{"formula": "a-InGaZnO₄ (cooling rate 270 K/ps)", "case": "O vacancy (charge +1; the missing O was bonded to 1 In, 1 Ga and 2 Zn; nearest metals Ga at 1.8 Å, In at 2.1 Å, Zn at 2.3 Å, Zn at 2.5 Å and In at 3.6 Å)", "xc": "HSE06 hybrid DFT", "remark": "not checked against measurements; a learned potential made the glass", "energy relative to the mean of the two neighbouring charge states (positive if this form is never stable) [eV]": 0.33}